compound	case	theory	remark	result
amorphous In-Ga-O with In:Ga = 1:5	O atom (bonded to 3 Ga; 3.21 Å from the defect) at interstitial H (charge -1; as a hydroxyl; nearest metals Ga at 2.3 Å, Ga at 2.4 Å, In at 2.6 Å, Ga at 2.8 Å and Ga at 3.0 Å)	r²SCAN	not checked against measurements; a learned potential made the glass; metals trap two of the electrons, and in HSE06 such forms are almost never as stable as charge +1; without the cell's charged background, about 0.2 eV higher per unit of positive charge; with the core hole its sign may differ	initial-state O 1s binding-energy shift (relative to its element's mean in the defect-free film) -0.59 eV; initial-state O 1s binding-energy shift (relative to the same atom without the defect) -0.03 eV
α-cristobalite SiO2(101) with 4.9 single silanols per nm²	gain peak (mostly the C-H stretch of CH bonded to two C and Hf) in the infrared difference spectrum (after less before, reacting groups only, field normal to the surface, 20 cm-1 line width) of the step O-H* + Hf(MeCp)2Me(OMe) → O-Hf(MeCp)2(OMe)* + CH4, 1.6 nm² cell	r²SCAN+rVV10	not checked against measurements; the product may have lower forms	infrared intensity gained (per cell, as that of one line of the same height) 2.2 km/mol
C–N bond scission in CN* to give C* + N* on the Ru(0001) surface precovered with 3.9 CN/nm²	supercell area of 1.02 nm²	harmonic transition-state theory on r²SCAN+rVV10//rev-vdW-DF2	the same calculation in rev-vdW-DF2 missed its lab check on clean surfaces' barriers	log10 of the forward rate constant in s⁻¹ (200 °C) -3.6; log10 of the forward rate constant in s⁻¹ (300 °C) -0.8; log10 of the forward rate constant in s⁻¹ (400 °C) 1.1; log10 of the backward rate constant in s⁻¹ (300 °C, per site at unit coverages) -5.5
the reaction SiClI3* → SiI3* + Cl* on Si-terminated tetragonal WSi2(112)	-	rev-vdW-DF2	this method missed its lab check; an adsorbate has partly split	activation barrier from the adsorbed reactant 0.39 eV
gaseous RuHF2	name: difluorohydridoruthenium	ωB97X-D3(BJ)	-	zero-point energy 0.281 eV
gas-phase dissociative electron attachment e⁻ + Zr(NEtMe)4 → Zr(NEtMe)3 + NEtMe⁻	-	PBE0-D3(BJ)//ωB97X-D3(BJ)	not checked against measurements	thermochemical threshold energy at 0 K 3.17 eV
the gas-phase dissociative ionization e⁻ + TeO → Te + O⁺ + 2 e⁻	-	B2GP-PLYP-D3(BJ)//ωB97X-D3(BJ)	not checked against measurements	thermochemical threshold energy at 0 K 17.37 eV
pristine In–O bond near the a-Al₂O₃/bixbyite In₂O₃(001) interface	0.3 Å into the amorphous Al2O3 from interface 1, total charge 0, reaction: In-O + H2 → In-H + H-O	HISS + transition-state theory with a kT/h prefactor	one path at one site in one model; the bonds that change differ from those named; the products have a lower arrangement; not checked against measurements	log10 of the zero-point-corrected reverse rate per second (at 125 °C) 4.3; log10 of the zero-point-corrected reverse rate per second (at 400 °C) 8.0
wurtzite gallium mononitride	N on the Ga site, total magnetization (μB): 1 for q = -1, 2 for q = -2	HSE06	the spin is unsure; such barriers missed their lab check, and real ones can be far lower	classical capture barrier from the configuration-coordinate curves (electron capture at charge -1) 0.04 eV; Marcus capture barrier (electron capture at charge -1) 0.03 eV; Marcus capture barrier (hole capture at charge -2) 0.92 eV
gas-phase dissociative ionization e⁻ + Ta(NtBu)F → TaF + NtBu⁺ (rearranged) + 2 e⁻	-	B2GP-PLYP-D3(BJ)//ωB97X-D3(BJ)	not checked against measurements; spin-contaminated	thermochemical threshold energy at 0 K 12.24 eV
Pt-substituted ZrSi₂(021) (Si-terminated, one Si → Pt, site depth 5.3 Å)	axes c < a < b	r²SCAN+rVV10 on rescaled rev-vdW-DF2 geometries	the same calculation in rev-vdW-DF2 missed its lab check on pure metals	substitution energy (Pt taken from solid Pt, Si returned to solid Si) -0.09 eV
beta-Si₃N₄ (0001) surface, 6.0 NH₂/nm² + 6.0 NH/nm²	reaction N-H* + BCl3 → N-BCl2* + HCl (first ligand exchange), 1.50 nm² supercell	HSE06-D3(BJ)//r²SCAN+rVV10	r2SCAN+rVV10 missed its lab check on barriers; the saddle may be that of another motion	activation barrier (from the adsorbed state) 0.92 eV; transition-state energy (relative to the separated reactants) -0.90 eV; reverse barrier (from the adsorbed products) 0.19 eV